## 2H-MoTe$_2$ (space group P6$_3$/mmc, no. 194), Li interstitial (Li$_{i}$)
DD-RSH-CAM results
nearest-neighbor Li-Te distance (charge state 0): 2.73 Å